ωB97X-D3(BJ) run on gas-phase proton-transfer reaction Ti(CH₃O)F₃ + CH₃OH → Ti(CH₃O)₂F₂ + HF finished: Ti-F distance (reacting bond in the first reactant) = 1.76 Å, Ti-F Mayer bond order (reacting bond in the first reactant) = 0.93, Hirshfeld charge on the Ti in the first reactant = 0.78 e, H-O distance (reacting bond in the second reactant) = 0.96 Å, H-O Mayer bond order (reacting bond in the second reactant) = 0.98
ωB97X-D3(BJ) run on the gas-phase protolysis TiF4 + HBr → TiBrF3 + HF finished: Ti-F distance (reacting bond in the first reactant) = 1.74 Å, Ti-F Mayer bond order (reacting bond in the first reactant) = 0.98, Hirshfeld charge on the Ti in the first reactant = 0.84 e, H-Br distance (reacting bond in the second reactant) = 1.42 Å, H-Br Mayer bond order (reacting bond in the second reactant) = 0.99